Q: What does HSE06@PBE give for Sr2GeTe3 in P-3m1?
A: The computed lowest direct bandgap is 1.459 eV.